With B3LYP-D4/C-PCM with no outer waters, we obtain for the monoanion [MoF2(OH)3(H2O)]⁻ in water solution (distorted octahedral, triplet) a bond length d(Mo-F) of 2.026 Å, a d_min(Mo–OH) of 1.928 Å, a maximum Mo–O bond length to a hydroxide ligand of 1.970 Å and a length of the Mo–O(aqua) bond of 2.335 Å.

With rev-vdW-DF2, we obtain for NH2 on the (111) surface of copper (remark: this method missed its lab check) a ΔE_f [NH3(g)/H2(g) reference] of 0.07 eV.

With PBE0-D3(BJ)/SMD//B3LYP-D4, we obtain for the Si(SiH3)(SnH3)(OH)-SiH3 + HF reaction in water (Si-Si cleavage, SiGeSn cluster model) (3 additional explicit H₂O, etchant at 1 mol L⁻¹, associative reaction path) (remark: this method missed its lab check) a reactant-complex free energy at 25 °C, referenced to the free reactants of 17.8 kJ/mol, a free energy of TS1 with respect to the isolated reactants at 25 °C (Si–F formation with 2 H transfers) of 60.5 kJ/mol, a ΔG of the adduct intermediate with respect to the separate reactants at 25 °C of 45.8 kJ/mol and a ΔG_PC relative to isolated reactants (T = 25 °C) of -58.1 kJ/mol.

Calculations on the decomposition of surface-bound SiHF3 to surface-bound SiF3 and hydrogen adatom on Mo(321) with optB88-vdW//rev-vdW-DF2 (remark: not checked against measurements) yield an energy change of the surface reaction, each species adsorbed on its own of -1.69 eV.

Calculations on layered hexagonal phase of GaN with a gadolinium cation fraction of 8.33%, constrained to stay flat (film constrained in plane to the (0001) net of the wurtzite phase, equibiaxial strain 0%, alloy modeled by one Ga44Gd4N48 SQS) with HSE06 on r²SCAN+rVV10 geometries (remark: not checked against measurements) yield a relative energy with respect to the wurtzite film of 511.2 meV per formula unit.

With DFT (r2SCAN), we obtain for a Mg–H defect pair (Mg_Ti–H_i) in anatase TiO2 (charge state -1) (remark: such values missed their lab check) an initial-state O 1s core-level binding energy shift relative to the pristine crystal for an atom 1.1 Å from the defect center of 0.32 eV, an initial-state O 1s core-level binding energy shift relative to the pristine crystal for an atom 2.0 Å from the defect center of -0.43 eV, an O 1s binding-energy shift from the defect-free crystal in the initial-state approximation (average of 2 atoms 2.2 Å from the defect center) of -0.36 eV, an O 1s binding-energy shift from the defect-free crystal in the initial-state approximation (average of 2 atoms 2.9 Å from the defect center) of -0.09 eV, an initial-state O 1s core-level binding energy shift relative to the pristine crystal for an atom 3.0 Å from the defect center of -0.44 eV and an initial-state O 1s core-level binding energy shift relative to the pristine crystal for an atom 3.2 Å from the defect center of -0.05 eV.

With LAK on r²SCAN geometries, we obtain for an O atom (neighbours Ga at 1.83 Å (which has 3 O), Ga at 1.90 Å (4 O), Zn at 2.04 Å (4 O); 2.46 Å from the defect) at an O vacancy holding two H (charge 0; as two H on metals; the missing O was bonded to 1 In, 2 Ga and 1 Zn; nearest metals Ga at 1.8 Å, Ga at 2.1 Å, In at 2.1 Å, Zn at 2.6 Å and Zn at 3.6 Å) in amorphous phase of In-Ga-Zn-O with 1:2:1 cation stoichiometry (remark: such values missed their lab check; a learned potential made the glass) a ¹⁷O quadrupole coupling constant (C_Q) of 4.78 MHz and an asymmetry η_Q of the quadrupole coupling tensor of 0.44.

With DFT (r2SCAN), we obtain for a N-on-Al antisite defect in wurtzite AlN (spin magnetic moments of 2 and 1 μB in charge states -2 and -3, respectively, metastable in charge state -3) (remark: this method missed its lab check) an E(2−/3−) - E_VBM of 3.56 eV and an E_CBM - E(2−/3−) of 1.34 eV.

Calculations on an O atom (bonded to 3 In and 1 Zn; 2.62 Å from the defect) at an O vacancy holding two H (charge 0; as two H on metals; the missing O was bonded to 3 In and 1 Ga; nearest metals Ga at 1.7 Å, In at 2.1 Å, In at 2.3 Å, In at 2.6 Å and Zn at 3.4 Å) in InGaZnO4 in the amorphous phase with DFT (r2SCAN) (remark: such values missed their lab check; a learned potential made the glass; the sign means little, as η is near 1) yield a ¹⁷O quadrupole coupling constant (C_Q) of 1.75 MHz and an asymmetry η_Q of the quadrupole coupling tensor of 0.96.

With HSE06 on r²SCAN geometries, we obtain for the intrinsic stacking fault (ISF) on (111) in Si (Fd-3m) (2% biaxial compressive strain in the plane, periodic repeat of 44 Å) (remark: not checked against measurements; a shift away from the gap comes only from the repetition) a computed band gap reduction of 0.022 eV, a ΔE_VBM (E_VBM minus that of the perfect crystal) of 0.067 eV and a conduction band offset relative to the perfect crystal (positive upward) of 0.046 eV.

Calculations on the dissociation of gaseous GeCl2(C2H4) into GeCl2 and C2H4 with B2GP-PLYP-D3(BJ)//ωB97X-D3(BJ) (remark: not checked against measurements) yield a bond dissociation energy at 0 K of 0.29 eV.

With RPBE, we obtain for TaN (P-6m2) (WC structure, uniaxial tensile stress along [0001] superimposed on a constant 8 GPa hydrostatic pressure, stress and strain measured from the pressurized state) (remark: past the first instability in r2SCAN) a true stress at 17.5% tensile strain of 91.9 GPa, a true stress at 20% tensile strain of 99.1 GPa, a true stress at 22.5% tensile strain of 105.1 GPa, a true stress at 25% tensile strain of 109.8 GPa, a true stress at 27.5% tensile strain of 113.4 GPa and a true stress at 30% tensile strain of 115.3 GPa.

Calculations on Ga on N's site in wurtzite GaN (P63mc) (net spin 2 μB at charge +2 and 3 μB at charge +1) with HISS (remark: this method missed its lab check) yield an E(2+/+) - E_VBM of 1.48 eV and an E_CBM - E(2+/+) of 2.58 eV.

Calculations on the gas-phase electron-impact dissociative ionization RhCl(PF3) + e⁻ → PF3⁺ + RhCl + 2e⁻ with ωB97M-V//ωB97X-D3(BJ) (remark: not checked against measurements; a ground state's spin is unsure) yield a thermodynamic threshold (T = 0 K) of 13.04 eV.

Calculations on the reaction OH* + APTES → C9H22NO3Si* + H2O (APTES = (3-aminopropyl)triethoxysilane) on amorphous SiO2 with 4.1 OH per nm² (1.45 nm² cell) with r²SCAN+rVV10 (remark: not checked against measurements; one patch of a glass that a learned potential made; the slab has a lower form) yield a final-state energy with products adsorbed, relative to reactants at infinite separation of -1.11 eV, a ΔE_r for non-interacting reactants going to non-interacting products of -0.18 eV and a desorption energy E_des of the gas-phase product of 0.93 eV.

Calculations on the initial uptake of MoCl5 after the inhibitor pyridine (100 Pa; a layer with a one-molecule gap in each cell wherever it stays) on bare Cu(111) versus amorphous SiO2 with 4.1 OH per nm² (precursor at 10 Pa) with transition-state theory on r²SCAN+rVV10 (no better than guessing on published processes) (remark: this method missed its lab check on sticking probabilities; first steps on ideal surfaces, not a film's selectivity; one patch of a glass that a learned potential made; the slab has a lower form; this approach missed its lab check on selectivity) yield a log10 of the ratio of the uptake rate on Cu(111) to that on SiO2 at 250 °C of 1.0, a log10 of the ratio of the uptake rate on Cu(111) to that on SiO2 at 400 °C of 1.8 and a log10 of the ratio of the uptake rate on Cu(111) to that on SiO2 at 550 °C of 2.2.

With HISS, we obtain for a substitutional chlorine impurity (Cl_O) in an amorphous oxide of In and Zn in the atomic ratio 1:2 (mean over sites, E_F = E_CBM, vs. ½Cl2 and ½O2) (remark: a learned potential made the glass; not checked against measurements; some of its traps are shallow in r2SCAN, and may ionise in a larger cell) an E_f (q = -1) of 2.68 eV.

With r²SCAN+rVV10, we obtain for polar o-HfO2 co-doped on the cation sublattice with In (6.25%) and Nb (6.25%) (cell relaxed to zero stress, single Hf28In2Nb2O64 SQS, all units switched together via the tetragonal structure) (remark: this method missed its lab check; the tetragonal structure is distorted; real films switch at far lower fields) a theoretical intrinsic coercivity from the steepest slope of the polarization-reversal path, forward of 18.0 MV/cm and a backward-switching intrinsic E_c, from the steepest gradient of the energy–polarization path of 18.6 MV/cm.

With HSE06 on r²SCAN geometries, we obtain for an O atom (bonded to 2 Ga and 1 Zn; 3.45 Å from the defect) at an O vacancy (charge +2; the missing O was bonded to 2 Ga and 1 Zn; nearest metals Ga at 2.0 Å, Zn at 2.4 Å, Ga at 2.9 Å, Ga at 3.0 Å and Ga at 3.1 Å) in non-crystalline Ga-Zn oxide of metal composition Ga:Zn = 5:1 (remark: such values missed their lab check; a learned potential made the glass; includes a lasting rearrangement of the glass) a ¹⁷O quadrupole coupling constant (C_Q) of 5.25 MHz.

With LAK on r²SCAN geometries, we obtain for a Ga atom (bonded to 4 O; to 5 O without the defect; 2.36 Å from the defect) at an O vacancy (charge +2; the missing O was bonded to 1 In and 2 Ga; nearest metals Ga at 2.3 Å, Ga at 2.4 Å, In at 2.4 Å, Ga at 3.1 Å and Ga at 3.1 Å) in non-crystalline In-Ga oxide of metal composition In:Ga = 2:1 (remark: such values missed their lab check; a learned potential made the glass; the structure isn't a minimum in HSE06; includes a lasting rearrangement of the glass) a ⁷¹Ga QCC (C_Q) of 42.7 MHz.

With detailed balance with unit sticking on rev-vdW-DF2, we obtain for Si3H8 adsorbed on the Si-terminated TiSi(210) surface (b < c < a) (remark: this method missed its lab check on binding energies; an adsorbate has partly split) a log₁₀ of the desorption rate coefficient in s⁻¹ at 200 °C of -5.5, a log₁₀ of the desorption rate coefficient in s⁻¹ at 300 °C of -1.2 and a log₁₀ of the desorption rate coefficient in s⁻¹ at 400 °C of 1.9.

With DFT (r2SCAN), we obtain for substitutional N on an O site with added H near the amorphous HfO2/amorphous InGaZn4O7 interface (within non-crystalline InGaZn4O7, 2.7 Å from interface no. 1) (remark: one site in one model; includes a wider rearrangement of the stack; the passivant doesn't stay bonded at the defect; binding against interstitial H probably comes from the glass's unlike sites, not an attraction; not checked against measurements) an E_b (positive if bound) vs. interstitial H 5.8 Å into amorphous InGaZn4O7, E_F at mid-gap of amorphous InGaZn4O7 of 0.57 eV.

Calculations on the gas-phase dissociative ionization e⁻ + Zn(iPr) → Zn⁺ + iPr + 2 e⁻ with PBE0-D3(BJ)//ωB97X-D3(BJ) (remark: not checked against measurements) yield a thermodynamic threshold (T = 0 K) of 9.61 eV.

Calculations on the superlattice extrinsic stacking fault on (1 1 1) with displacement vector 1/3[-1 -1 2] on each of two planes in L12 Al3Sc with PBEsol + Landauer transport (remark: the same calculation in r2SCAN missed its lab check on pure metals' clean boundaries) yield a Sharvin-corrected specific resistance of 0.887 fΩ m², a mean probability of electron backscattering at the interface of 32.6 % and a specific Landauer conductance (per unit area) of 0.3676 ×10¹⁵ S/m².